Sc$_2$Ti$_2$Sn$_2$O (I4/mmm), (100)-oriented surface, 6.2 Å film
functional: DFT-r2SCAN
surface energy: 1.45 J/m2

Sc$_2$FeCo$_3$ (R-3m), Ni-for-Fe substitution ($\mathrm{Ni_{Fe}}$), 1 in 4
functional: r2SCAN+rVV10
substitution energy: 0.02 eV

SrMg$_4$Ga$_2$ (Cmmm), (100)-oriented surface, 11.3 Å film
functional: HISS
calculated band gap: 0.00 eV

ordered TlBr$_{0.8}$I$_{0.2}$ (C2/m), (100)-oriented surface, 6.8 Å film
functional: GW (G₀W₀@r2SCAN)
calculated band gap: 4.67 eV

NbW2Mo3Co7 (R3m), neutral Co-on-Nb antisite, 52-atom cell, from the pure elements
functional: BEEF-vdW
remark: doubtful: it includes the strain energy of another functional's geometry
formation energy: 0.71 eV

TaRu$_5$ (C2/c)
functional: WC
density of states within about 0.4 eV of the Fermi level: 1.001 states/eV per atom

B$_2$NP (R3m), neutral antisite B on the P sublattice ($\mathrm{B_{P}}$) (site 2 of 2), 32-atom cell, from the pure elements
functional: DFT-PBEsol
formation energy: 0.77 eV

rutile RuO$_2$, N-for-O substitution ($\mathrm{N_{O}}$), 12.5% N
functional: DFT-r2SCAN
density of states within about 0.4 eV of the Fermi level: 0.616 states/eV per atom

Ni$_3$Pd$_3$C$_2$ (C2)
functional: DFT-r2SCAN
volume: 11.4 Å³/atom

ordered KI$_{0.75}$Cl$_{0.25}$ (Pm-3m)
functional: DFT-r2SCAN
formation energy: -1.89 eV/atom

Cd$_3$Zn$_3$Se$_5$Te (Cm)
functional: DFT-PBEsol
calculated widest gap near the Fermi level: 0.656 eV
calculated gap between filled and empty levels: 0.656 eV

Co$_4$Ni (Immm), (001)-oriented surface, 12.2 Å film
functional: DFT-r2SCAN
net magnetic moment: 1.60 μB/atom

GdFeO3-type YTiO$_3$, S-for-O substitution ($\mathrm{S_{O}}$) (4-fold site), 1 in 24
functional: DFT-r2SCAN
net spin moment of the cell: 8 μB
largest spin moment on one atom: 0.724 μB

Li2RuSnO6 (Pnn2), (1 0 0) surface, 4.9 Å film
functional: vdW-DF
ionization energy: 5.92 eV

YCu2Zn (Pnma), neutral Y-on-Cu antisite (9-fold site), 32-atom cell
functional: DFT (LDA)
density of states within about 0.4 eV of the Fermi level: 0.542 states/eV per atom

InRhF6 (C2/m), neutral F vacancy (site 2 of 2), 32-atom cell
functional: r2SCAN+D3(BJ)
calculated widest gap near the Fermi level: 1.081 eV
calculated gap between filled and empty levels: 1.081 eV